Computed values

According to DD-RSH-CAM, a silicon substitutional on sulfur (Si<sub>S</sub>) in zinc-blende CdS has a Si–Cd nearest-neighbour bond length for charge -1 of 2.49 Å and a Si dopant offset from the lattice site at q = -1 of 0.09 Å.